First-principles data

With DFT-r2SCAN, we obtain for CeNpS₄ (P4/mmm, tetragonal) an average atomic basin volume of cerium from Bader analysis of 18.2 Å3, an average atomic basin volume of neptunium from Bader analysis of 18.7 Å3 and an average atomic basin volume of sulfur from Bader analysis of 25.5 Å3.
Calculations on ScZr₃Zn₈ (P3m1, trigonal) with DFT-r2SCAN yield an average atomic basin volume of scandium from Bader analysis of 12.3 Å3, an average atomic basin volume of zirconium from Bader analysis of 17.3 Å3 and an average atomic basin volume of zinc from Bader analysis of 16.9 Å3.
Calculations on TlNbOCl₄ (C2, monoclinic) with r²SCAN+rVV10 yield an average atomic basin volume of thallium from Bader analysis of 28.4 Å3, an average atomic basin volume of niobium from Bader analysis of 10.4 Å3, an average atomic basin volume of oxygen from Bader analysis of 14.7 Å3 and an average atomic basin volume of chlorine from Bader analysis of 28.3 Å3.
Calculations on C₁₆H₁₆N₄OS (P-1, triclinic) with r²SCAN+rVV10 yield an average atomic basin volume of carbon from Bader analysis of 9.6 Å3, an average atomic basin volume of hydrogen from Bader analysis of 6.2 Å3, an average atomic basin volume of oxygen from Bader analysis of 14.5 Å3, an average atomic basin volume of nitrogen from Bader analysis of 14.7 Å3 and an average atomic basin volume of sulfur from Bader analysis of 31.4 Å3.
With DFT-r2SCAN, we obtain for ZrCo₂Ge₂ (I4/mmm, tetragonal) an average atomic basin volume of zirconium from Bader analysis of 14.6 Å3, an average atomic basin volume of cobalt from Bader analysis of 12.7 Å3 and an average atomic basin volume of germanium from Bader analysis of 16.4 Å3.
Calculations on La₃Ga₄Ge₂ (C2/m, monoclinic) with DFT-r2SCAN yield an average atomic basin volume of lanthanum from Bader analysis of 24.0 Å3, an average atomic basin volume of gallium from Bader analysis of 22.0 Å3 and an average atomic basin volume of germanium from Bader analysis of 25.9 Å3.
Calculations on YZrGe (P4/nmm) with DFT-r2SCAN yield an average atomic basin volume of yttrium from Bader analysis of 17.4 Å3, an average atomic basin volume of zirconium from Bader analysis of 19.6 Å3 and an average atomic basin volume of germanium from Bader analysis of 32.6 Å3.
With DFT-r2SCAN, we obtain for YZr4Ir5 (P4/mmm) an average atomic basin volume of yttrium from Bader analysis of 14.8 Å3, an average atomic basin volume of zirconium from Bader analysis of 12.4 Å3 and an average atomic basin volume of iridium from Bader analysis of 23.9 Å3.
With r²SCAN+rVV10, we obtain for AcPSe (I4mm, tetragonal) an average atomic basin volume of actinium from Bader analysis of 24.3 Å3, an average atomic basin volume of phosphorus from Bader analysis of 25.1 Å3 and an average atomic basin volume of selenium from Bader analysis of 32.2 Å3.
Calculations on LaMgSnBi (Pmmm, orthorhombic) with r²SCAN+rVV10 yield an average atomic basin volume of lanthanum from Bader analysis of 24.1 Å3, an average atomic basin volume of magnesium from Bader analysis of 11.0 Å3, an average atomic basin volume of tin from Bader analysis of 37.2 Å3 and an average atomic basin volume of bismuth from Bader analysis of 39.3 Å3.
With DFT-r2SCAN, we obtain for YNb₂Ge₂ (I4/mmm, tetragonal) an average atomic basin volume of yttrium from Bader analysis of 15.9 Å3, an average atomic basin volume of niobium from Bader analysis of 17.8 Å3 and an average atomic basin volume of germanium from Bader analysis of 23.2 Å3.
With DFT-r2SCAN, we obtain for Cu₆Zn₈Si (R-3, rhombohedral) an average atomic basin volume of copper from Bader analysis of 13.2 Å3, an average atomic basin volume of zinc from Bader analysis of 14.4 Å3 and an average atomic basin volume of silicon from Bader analysis of 15.2 Å3.
Calculations on Rb₂Pu₂O₅ (P4/mmm, tetragonal) with r²SCAN+U yield an average atomic basin volume of rubidium from Bader analysis of 24.4 Å3, an average atomic basin volume of plutonium from Bader analysis of 19.5 Å3 and an average atomic basin volume of oxygen from Bader analysis of 16.4 Å3.
With r²SCAN+rVV10, we obtain for Y₆CuBr₁₀ (P-1, triclinic) an average atomic basin volume of yttrium from Bader analysis of 16.4 Å3, an average atomic basin volume of copper from Bader analysis of 32.6 Å3 and an average atomic basin volume of bromine from Bader analysis of 37.4 Å3.
With DFT-r2SCAN, we obtain for La6PdGa2 (P-62m) an average atomic basin volume of lanthanum from Bader analysis of 27.9 Å3, an average atomic basin volume of palladium from Bader analysis of 32.9 Å3 and an average atomic basin volume of gallium from Bader analysis of 33.5 Å3.
With r²SCAN+rVV10, we obtain for Na₂UTi₂Te₆ (C2/m, monoclinic) an average atomic basin volume of sodium from Bader analysis of 10.0 Å3, an average atomic basin volume of uranium from Bader analysis of 22.5 Å3, an average atomic basin volume of titanium from Bader analysis of 12.1 Å3 and an average atomic basin volume of tellurium from Bader analysis of 43.9 Å3.
With DFT-r2SCAN, we obtain for holmium scandium oxide (Pnma, orthorhombic) an average atomic basin volume of holmium from Bader analysis of 13.1 Å3, an average atomic basin volume of scandium from Bader analysis of 8.1 Å3 and an average atomic basin volume of oxygen from Bader analysis of 13.1 Å3.
Calculations on Na2HgAuBr6 (P1) with r²SCAN+rVV10 yield an average atomic basin volume of sodium from Bader analysis of 9.7 Å3, an average atomic basin volume of mercury from Bader analysis of 23.0 Å3, an average atomic basin volume of gold from Bader analysis of 22.2 Å3 and an average atomic basin volume of bromine from Bader analysis of 37.9 Å3.
With r²SCAN+rVV10, we obtain for Rb2TiTeSeS (C2/m) an average atomic basin volume of rubidium from Bader analysis of 30.2 Å3, an average atomic basin volume of titanium from Bader analysis of 11.3 Å3, an average atomic basin volume of tellurium from Bader analysis of 55.8 Å3, an average atomic basin volume of selenium from Bader analysis of 41.8 Å3 and an average atomic basin volume of sulfur from Bader analysis of 41.7 Å3.
Calculations on Y₂MnN₃ (Immm, orthorhombic) with DFT-r2SCAN yield an average atomic basin volume of yttrium from Bader analysis of 12.6 Å3, an average atomic basin volume of manganese from Bader analysis of 10.7 Å3 and an average atomic basin volume of nitrogen from Bader analysis of 13.7 Å3.
With DFT-r2SCAN, we obtain for CoNi₆Cu₂ (P-6m2, hexagonal) an average atomic basin volume of cobalt from Bader analysis of 10.3 Å3, an average atomic basin volume of nickel from Bader analysis of 11.0 Å3 and an average atomic basin volume of copper from Bader analysis of 10.7 Å3.
Calculations on YMg₄Pd₁₅ (P4/mmm, tetragonal) with DFT-r2SCAN yield an average atomic basin volume of yttrium from Bader analysis of 12.9 Å3, an average atomic basin volume of magnesium from Bader analysis of 5.4 Å3 and an average atomic basin volume of palladium from Bader analysis of 18.5 Å3.
Calculations on MgInSn₃ (Ama2, orthorhombic) with DFT-r2SCAN yield an average atomic basin volume of magnesium from Bader analysis of 8.4 Å3, an average atomic basin volume of indium from Bader analysis of 30.6 Å3 and an average atomic basin volume of tin from Bader analysis of 35.2 Å3.
Calculations on MnV(PO₄)₂F₂ (P-1, triclinic) with r²SCAN+U yield an average atomic basin volume of manganese from Bader analysis of 7.9 Å3, an average atomic basin volume of vanadium from Bader analysis of 6.0 Å3, an average atomic basin volume of phosphorus from Bader analysis of 2.7 Å3, an average atomic basin volume of oxygen from Bader analysis of 15.0 Å3 and an average atomic basin volume of fluorine from Bader analysis of 13.6 Å3.
With r²SCAN+rVV10, we obtain for P₂S₇ (P2₁/c, monoclinic) an average atomic basin volume of phosphorus from Bader analysis of 10.2 Å3 and an average atomic basin volume of sulfur from Bader analysis of 28.4 Å3.
With DFT-r2SCAN, we obtain for Hf₄NiP (P4/mcc, tetragonal) an average atomic basin volume of hafnium from Bader analysis of 17.4 Å3, an average atomic basin volume of nickel from Bader analysis of 17.8 Å3 and an average atomic basin volume of phosphorus from Bader analysis of 19.4 Å3.
With DFT-r2SCAN, we obtain for CaPdAuBi (F-43m, cubic) an average atomic basin volume of calcium from Bader analysis of 12.8 Å3, an average atomic basin volume of palladium from Bader analysis of 22.9 Å3, an average atomic basin volume of gold from Bader analysis of 25.6 Å3 and an average atomic basin volume of bismuth from Bader analysis of 25.5 Å3.
With DFT-r2SCAN, we obtain for caesium (I4/mmm, tetragonal) an average atomic basin volume of cesium from Bader analysis of 122.7 Å3.
With DFT-r2SCAN, we obtain for SrAu₂Si₂ (P4/nmm, tetragonal) an average atomic basin volume of strontium from Bader analysis of 17.8 Å3, an average atomic basin volume of gold from Bader analysis of 24.7 Å3 and an average atomic basin volume of silicon from Bader analysis of 16.3 Å3.
With r²SCAN+rVV10, we obtain for Cs2Li2GeS4 (P-1) an average atomic basin volume of cesium from Bader analysis of 37.7 Å3, an average atomic basin volume of lithium from Bader analysis of 3.6 Å3, an average atomic basin volume of germanium from Bader analysis of 12.8 Å3 and an average atomic basin volume of sulfur from Bader analysis of 35.8 Å3.
With r²SCAN+rVV10, we obtain for TlCdGeBr₅ (C2/c, monoclinic) an average atomic basin volume of thallium from Bader analysis of 33.4 Å3, an average atomic basin volume of cadmium from Bader analysis of 21.3 Å3, an average atomic basin volume of germanium from Bader analysis of 17.8 Å3 and an average atomic basin volume of bromine from Bader analysis of 38.1 Å3.
Calculations on hafnium(IV) sulfide (R-3m, rhombohedral) with r²SCAN+rVV10 yield an average atomic basin volume of hafnium from Bader analysis of 12.0 Å3 and an average atomic basin volume of sulfur from Bader analysis of 28.3 Å3.